Compound & Case & Functional & Remark & Result \\
\hline
gaseous Ru(CO)3(PF3) & name: tricarbonyl(trifluorophosphine)ruthenium & ωB97M-V without VV10//ωB97X-D3(BJ) & - & dipole moment 1.71 D \\
dried amorphous SiO2, with strained, exposed Si and 1.4 free OH per nm² & reaction O-H* + B2H6 → O-B2H5* + H2, 1.45 nm² cell, gas at 10 Pa & transition-state theory on HSE06-D3(BJ)//r²SCAN+rVV10 & r2SCAN+rVV10 missed its lab check on sticking probabilities; one patch of a glass that a learned potential made; other bonds change too; the slab has a lower form; with estimated vibrations & log10(k/s⁻¹) from the adsorbed state at 250 °C 0.2 \\